Simulation summary

- dissociation of adsorbed Mo(C6H6)2 to adsorbed Mo(C6H6) and C6H6 on the Mo(110) surface with NH preadsorbed at a coverage of 9.1 nm⁻², surface cell area 1.75 nm²: harmonic transition-state theory on optB88-vdW//rev-vdW-DF2 (remark: the same calculation in rev-vdW-DF2 missed its lab check on clean surfaces' barriers; the layer rearranges into a higher form than its reference, and a lower one may exist; the layer has a lower arrangement that the search missed; the barrier may be too high, as the path starts above the reactants' lowest state; the saddle has no imaginary mode on a rigid slab; DFT didn't follow the whole path; may be too fast, as any rise to the separated fragments isn't counted) 200 °C forward rate constant, log10(k/s⁻¹) 1.2, 300 °C forward rate constant, log10(k/s⁻¹) 3.1, 400 °C forward rate constant, log10(k/s⁻¹) 4.5
- W-site In in amorphous Ta40W35Si25, site average: RPBE on r²SCAN geometries (remark: not checked against measurements; a learned potential made the glass; only 2 sites gave a value) ΔE_sub, reference: bulk In, bulk W 1.44 eV
- non-crystalline TiSi2O6, reaction Si-O + H2O → Si-OH + H-O of one molecule with one Si-O bond, one site selected for a low-lying product, d(Si–O) = 1.64 Å, ∠Si–O–Ti = 140°, attacked Si with 4 O neighbors, leaving O with 1 Si and 1 Ti: rev-vdW-DF2 on r²SCAN+rVV10 geometries (remark: the same calculation in r2SCAN+rVV10 missed its lab check on reaction energies; a learned potential made the glass; the search is unsure in glasses with a metal) energy of the product minus that of the free molecule plus the empty glass -0.91 eV
- splitting of adsorbed N2 into 2 adsorbed nitrogen atoms on the iridium (211) surface carrying 9.1 NH species per square nanometer, surface cell area 1.09 nm²: harmonic transition-state theory on RPBE//rev-vdW-DF2 (remark: the layer rearranges into a higher form than its reference, and a lower one may exist; the barrier may be too high, as the path starts above the reactants' lowest state; the reactant is unbound in this method, so this means little) 200 °C forward rate constant, log10(k/s⁻¹) -20.3, 300 °C forward rate constant, log10(k/s⁻¹) -14.7, 400 °C forward rate constant, log10(k/s⁻¹) -10.8
- In-Ga-Zn oxide (amorphous, 2:1:2 metal atomic ratio), O atom (bonded to 2 In, 1 Ga and 1 Zn; to 2 In and 1 Ga without the defect; 2.48 Å from the defect) at an O vacancy holding two H (charge 0; as two H on metals; the missing O was bonded to 1 In, 1 Ga and 1 Zn; nearest metals Ga at 1.7 Å, Zn at 2.1 Å, In at 2.2 Å, Zn at 3.4 Å and Ga at 3.5 Å): HSE06 on r²SCAN geometries (remark: such values missed their lab check; a learned potential made the glass) ¹⁷O quadrupole coupling C_Q (eQV_zz/h) 3.09 MHz
- surface reaction Si2H6(ads) → 2 SiH3(ads) on Ni/Si-terminated NiSi(111) with 8.6 CO per nm² coadsorbed, surface cell area 1.16 nm²: optB88-vdW//rev-vdW-DF2 (remark: the same calculation in rev-vdW-DF2 missed its lab check on clean surfaces' barriers; the saddle has no imaginary mode on a rigid slab; the surface itself rearranges; the layer rearranges into a higher form than its reference, and a lower one may exist; DFT didn't follow the whole path) transition-state energy relative to the gas-phase reactant 1.68 eV
- a-GaZnO (Ga:Zn = 1:5), O atom (bonded to 1 Ga and 3 Zn; 2.86 Å from the defect) at interstitial H (charge -1; as H on metal; nearest metals Zn at 1.6 Å, Zn at 1.8 Å, Zn at 3.1 Å, Zn at 3.2 Å and Ga at 3.3 Å): DFT-r2SCAN (remark: such values missed their lab check; a learned potential made the glass; usually not the lowest form at this charge) ¹⁷O quadrupole coupling C_Q (eQV_zz/h) 2.44 MHz, quadrupolar asymmetry 0.71
- [Cu(H3SiO4)2(H2O)4]/[Cu(H3SiO4)2]⁻ + 4 H2O couple in water, ligand, in any protonation state: silicate: r²SCAN-D4/SMD//B3LYP-D4 with no outer waters and a literature proton hydration energy (remark: the same calculation in ωB97M-V/SMD missed its lab check; the method's mean absolute error on like measurements is 0.26 V) E°_red (vs. SHE) 0.29 V
- cobalt thermal ALD on the Co(0001) surface by alternating Co(CO)3(NO) and NH3 pulses, doses: 10 Pa for 2 s then 100 Pa for 10 s, with 5 s purges: a mean-field microkinetic model on optB88-vdW//rev-vdW-DF2 (worse than guessing on published processes) (remark: this model missed its lab check; the model has no sink for the precursor's carbon, so any that stays limits growth; self-limited growth, with solid CoN (which is unstable to its elements at 300 °C, and so stands for an impure film) favoured) net Co GPC at 200 °C 0.34 atoms/nm²
- GaN(10-10) (clean surface), surface Ga atom (bonded to 3 N, and to O of the adsorbate; 0.1 Å below the adsorbate-free surface's top heavy atom) beside intact adsorbed MeOH, θ = 1.01 nm⁻²: HSE06 ΔSCF on r²SCAN+rVV10 geometries (remark: its lab check passed, but had no case like this; at best metastable, as a reacted form is lower) gallium 2p3/2 core-electron binding energy shift (ΔCEBE) from the same level in the substrate 0.55 eV
- β-Ga2O3, Te dopant on an O site, charge +1, spin 1/2, on the O site with 3 Ga at a mean 1.91 Å, about Cs symmetry, nucleus: O with 3 Ga at 1.87 to 1.97 Å, 2.74 Å from the atom with the most spin, mean of 2 alike: r²SCAN on HSE06 geometries (remark: this charge is never the stable one) CQ(¹⁷O) 4.68 MHz, integrated spin magnetization in the atom's Voronoi volume 0.106 electrons
- orthorhombic Hf0.5Zr0.5O2(100) on amorphous SiO2, Si atom (bonded to 4 O at 1.53 to 1.78 Å; 2.6 Å from the defect's centre; 3.3 Å into the amorphous SiO2 from the interface) at an O vacancy (charge +2; 3.0 Å into the amorphous SiO2 from the interface) in a stack: DFT-HSE06 (remark: one small model of the interface; the alloy is an ordered stand-in) IAO partial charge on Si in the ground state 1.86 e
- Ge(110):F (1 F per top Ge), etch step (*Ge)GeF3 + H2O(g) → *GeH + GeF3(OH)(g) (H2O breaking the last Ge-Ge back bond; once the site has reacted with 2 F2), 1.36 nm² surface cell: r²SCAN+rVV10 change in zero-point energy upon adsorption, before reaction 0.13 eV
- α-quartz SiO2 (P3221), Hf on Si's site next to Hf on Si's site, charge -1, spin 1/2, about C1 symmetry, nucleus: O with 1 Si at 1.58 Å and 1 Hf at 1.95 Å, 3.7 Å from the atom with the most spin: PBEsol on HSE06 geometries isotropic ¹⁷O hyperfine constant A_iso -30.9 MHz, anisotropic ¹⁷O hyperfine coupling constant b (A∥ = a + 2b) -2.83 MHz, CQ(¹⁷O) -2.81 MHz, integrated spin magnetization in the atom's Voronoi volume 0.068 electrons
- alpha-TeO2, Er dopant on a Te site: DD-RSH-CAM (remark: the host's gap may be too wide; this method missed its lab check; 4f levels left out) (3+/2+) level relative to the valence band maximum 0.57 eV, (3+/2+) level's depth below the conduction band minimum 4.40 eV, (2+/1-) level relative to the valence band maximum 1.43 eV, (2+/1-) level's depth below the conduction band minimum 3.54 eV
- W(CH3)6(ads) → W(CH3)5(ads) + CH3(ads) on Si-terminated WSi2(112) (tetragonal phase) precovered with 4.8×10¹⁴ I atoms/cm², surface cell area 1.24 nm²: harmonic transition-state theory on r²SCAN+rVV10//rev-vdW-DF2 (remark: the same calculation in rev-vdW-DF2 missed its lab check on clean surfaces' barriers; the barrier may be too high, as the path starts above the reactants' lowest state; the surface itself rearranges; the layer rearranges into a higher form than its reference, and a lower one may exist; the path may rise further; only an estimate, as no saddle converged; may be too fast, as any rise to the separated fragments isn't counted) 200 °C forward rate constant, log10(k/s⁻¹) 4.1, 300 °C forward rate constant, log10(k/s⁻¹) 5.5, 400 °C forward rate constant, log10(k/s⁻¹) 6.5, log10 of the reactive sticking probability at 300 °C, assuming no blocking by the layer -7.5
- monoclinic ZrO2, Ta–La defect pair (Ta(Zr)–La(Zr)), charge +1, spin 1/2, about C1 symmetry, nucleus: Zr with 7 O at 2.03 to 2.27 Å, 2.27 Å from the atom with the most spin: PBEsol on HSE06 geometries (remark: hardly checked against measurements for such a metal; a lower, rearranged state exists; the isotropic part is numerically unsure by about 3 MHz; the isotropic part lacks core polarization) isotropic ⁹¹Zr HFCC 4.54 MHz
- vacant O site near the interface of orthorhombic-phase HfO2(100) on amorphous SiO2, 5.0 Å into the amorphous SiO2 from interface 1, total charge 0, reaction: Si-Si + H2O → Si-OH + H-Si: RPBE (remark: one path at one site in one model; may include a change elsewhere in the stack; the products have a lower arrangement; not checked against measurements) backward barrier 2.28 eV
- wurtzite AlN (P63mc), H–Ca defect pair (H(i)–Ca(Al)), minimum-energy configuration at every charge state: DFT-HSE06 (remark: the pair may not be bound; not checked against measurements) change in charged-state formation energy at EF = VBM, q = -2, hydrostatic ΔV/V = -1.5% 329 meV, change in charged-state formation energy at EF = VBM, q = -2, hydrostatic ΔV/V = +1.5% -325 meV, ΔE_form (-2% biaxial strain, (001) plane, q = -2, EF at VBM) 1036 meV, ΔE_form (+2% biaxial strain, (001) plane, q = -2, EF at VBM) -1099 meV, formation energy at -1% strain under [100] uniaxial stress relative to the unstrained crystal, charge state -2, energetically most favourable orientation, Fermi level at the valence band maximum 191 meV, formation energy at +1% strain under [100] uniaxial stress relative to the unstrained crystal, charge state -2, energetically most favourable orientation, Fermi level at the valence band maximum -208 meV
- otherwise clean Si(001)-2×1 whose top layer is Ge, band of the scissor of SiH2 bonded to two Ge (one mode per cell) at the reacting site before the step SiH2* → SiH* + H* (bridging neighbouring atoms of two dimers in one row (Ge and Ge)), cell area 2.4 nm²: rev-vdW-DF2 harmonic normal-mode frequency 875 1/cm
- amorphous HfO2 with 6.7 OH per nm², then modified (added HCl: 0.8 per nm²), recoil ejection of HfCl from the surface, kick along the outward normal to the group HfCl as a whole, which has 6 Hf-O bonds to the surface and whose Hf lies 3.26 Å below the highest atom, 1.19 nm² cell at 0 K, one trajectory after a recoil of 20.41 eV: r²SCAN molecular dynamics (remark: may be off, as the trajectory didn't conserve energy well; a learned potential made the glass) net potential-energy increase ΔEp after 328.33 fs 15.67 eV
- a-InZnO (In:Zn = 1:2), Zn atom (bonded to 3 O; 3.89 Å from the defect) at an O vacancy (charge 0; the missing O was bonded to 2 In and 1 Zn; nearest metals Zn at 1.6 Å, In at 1.7 Å, In at 1.8 Å, In at 3.3 Å and Zn at 3.6 Å): HSE06 on r²SCAN geometries (remark: such values missed their lab check; a learned potential made the glass) ⁶⁷Zn C_Q 52.0 MHz
- InGaZnO4 (P2/m), Hf on In's site next to Zn on Ga's site, Ga and Zn ordered in rows, charge +1, spin 1/2, on the In site with 6 O at a mean 2.19 Å, about Cs symmetry, nucleus: In with 6 O at 2.15 to 2.25 Å, 3.14 Å from the atom with the most spin: DD-PBE0 on HSE06 geometries e²Qq/h of ¹¹⁵In 188 MHz, integrated spin magnetization in the atom's Voronoi volume -0.002 electrons
- an In vacancy near the interface of Al2O3 on cation-terminated In0.5Ga0.5As(001), 6.4 Å into the In0.5Ga0.5As from interface 2, the lower cation-terminated (001) face of In0.5Ga0.5As against Al2O3, at a site bonded to 4 As: DFT-HSE06 (remark: one site in one model; the defect moves or rebonds away from this site) spin-only total magnetic moment of the supercell, charge state +2 1 μB, d(As–As), shortest across the vacancy in the +2 charge state 2.48 Å, max. Hirshfeld spin per atom (In, q = +2) 0.34 μB